[HSE06] Pr2Zn2Al4SiGe in Amm2, #38: magnetic moment = 0.44 μ_B/atom
[PBEsol] HfV2WN4 in Pmm2, #25: Debye temperature from elastic wave velocities = 654.5 K
[HISS] Cu2AlSi2 in P-3m1, #164: lowest q = 0 optical phonon frequency ν_opt (minus sign if imaginary) = -77.97 cm-1
[PBEsol] Mg2ScSn in P4/mmm, #123: near-Fermi-level density of states (DOS, window half-width ≈ 0.2 eV) = 0.375 states/eV per atom, Fermi velocity averaged over the Fermi surface = 6.392 10⁵ m/s, Hill-averaged shear modulus GH = 44.83 GPa, Hill Young's modulus EH = 107.8 GPa, elastic stiffness c11 = 109.8 GPa, elastic stiffness c12 = 50.67 GPa
[PET-OMAD-S (machine-learned potential)] GaIn3As4 in P2/m, #10, at 1.5 GPa (remark: without LO-TO splitting): ω_max(Γ) = 196 cm-1
[HSE06] LiTlGeF6 in P312, #149: computed lowest direct band-gap energy E_dir = 6.571 eV
[r2SCAN] BaGeAs2O8 in C2/m (remark: without LO-TO splitting): ω_max(Γ) = 934 cm-1
[PBEsol] Al5N2AsSb2 in R3m, #160: near-Fermi-level density of states (DOS, window half-width ≈ 0.2 eV) = 0.316 states/eV per atom